Formula  Space group  Case  Functional  Remark  Result
α-Al2O3  R-3c  C on O's site next to Zr on Al's site, in its lowest form at each charge  DD-r2SCAN  not checked against measurements  charge-state -1 relaxation volume, Fermi level pinned to the valence band edge 17.6 Å3; defect relaxation volume in charge state -1 at EF = E_CBM 9.5 Å3; change in formation energy per unit tensile biaxial strain in the (001) plane for charge state -1 with the Fermi level at the valence band maximum -617 meV/%; strain derivative of the defect formation energy for uniaxial stress along [100] (tensile strain positive), charge state -1, EF at the VBM, minimum over defect orientations -228 meV/%; strain coefficient of the formation energy (tension positive) for uniaxial loading along [100] with free lateral relaxation, most positive over orientations, charge -1, Fermi level at EV -207 meV/%
α-cristobalite SiO2(101) with 4.9 single silanols per nm²  -  W atom (in C2H5Cl3W; bonded to C and 3 Cl, and to O of the surface) of the adsorbed product of the step O-WCl4* + BEt3 → O-WEtCl3* + BEt2Cl (earlier: WCl5 binds at O-H and loses Cl as HCl), coverage 0.61 per nm²  HSE06 ΔSCF on r2SCAN+rVV10 geometries  its lab check passed, but had no case like this; its calibration, in a metal, may not carry over; the product may have lower forms; about the mean of a spin-split line; less sure for a transition metal in a compound  EB(W 4f7/2) (adsorbate-free surface E_vac = 0, calibrated to one experimental line) 41.01 eV
rhombohedral bismuth(III) telluride  R-3m  bismuth-site tungsten  HSE06  a charge may not be stable; a further charge may be stable; this method missed its lab check  most positive thermodynamically stable charge state 3 e
amorphous GeSe2  -  reaction Ge-Se + H2 → Ge-H + H-Se of one molecule with one Ge-Se bond, at one 2.53 Å bond picked for a low transition state, with the attacked Ge bonded to 3 Se, and the leaving Se to 2 Ge at an angle of 89° to the bond, with the molecule beside it, before it reacts  r2SCAN+rVV10  a learned potential made the glass  Ge–Se distance (attacked atom to leaving atom) 2.55 Å; separation between the Ge under attack and the incoming molecule's attacking H 3.81 Å; d(H_attacking–H_transferred) 0.75 Å; distance between the leaving Se and the transferred H 2.75 Å